Calculated properties

When MoTa₅ (P3̄m1) is calculated with HSE03, the density of states within about 0.2 eV of the Fermi level is 0.858 states/eV per atom, the shear modulus (Hill average) is 72.96 GPa, the Young's modulus (Hill average) is 196.6 GPa, the elastic constant C11 is 302.8 GPa, the elastic constant C12 is 180.3 GPa and the elastic constant C13 is 163.5 GPa. We ran HSE06 on InSnAu₂Sb (P3m1) (remark: doubtful: it relaxed to a cell whose proportions differ from the given one's by over 8%) and found that its density of states within about 0.2 eV of the Fermi level is 0.323 states/eV per atom.